LiHfRh4Zn2 in P4/mmm / LDA (remark: doubtful: it includes the strain energy of another functional's geometry) / formation energy -0.54 eV/atom